Computed values

compound  case  functional  remark  s-projected atomic spin population (PAW sphere) [electrons]  spin-up minus spin-down p occupancy of the atom's PAW sphere [electrons]  d component of the site-projected spin magnetisation (PAW sphere) [electrons]
amorphous In-Ga-Zn-O (In:Ga:Zn = 2:3:1)  Ga atom (neighbours O at 1.84, 1.87, 1.88 and 1.88 Å; nearest metal Ga at 3.23 Å; 4.31 Å from the defect) at an O vacancy holding one H (charge 0; as H on metal; the missing O was bonded to 2 In and 2 Ga; nearest metals In at 1.7 Å, Zn at 1.8 Å, Ga at 2.2 Å, Ga at 3.2 Å and Ga at 3.6 Å)  r2SCAN  a learned potential made the glass; it may ionize in a larger cell; this form is never the stable one in HSE06  0.006  0.004  0.001
amorphous In-Ga-Zn-O (In:Ga:Zn = 1:2:1)  Zn atom (neighbours O at 1.94, 1.97, 2.01 and 2.05 Å; nearest metal In at 2.96 Å; 4.77 Å from the defect) at an O vacancy (charge +1; the missing O was bonded to 1 In, 1 Ga and 1 Zn; nearest metals Ga at 2.0 Å, Zn at 2.0 Å, In at 2.9 Å, Ga at 3.1 Å and Ga at 3.2 Å)  r2SCAN  a learned potential made the glass; this form is never the stable one in HSE06  0.003  0.003  0.001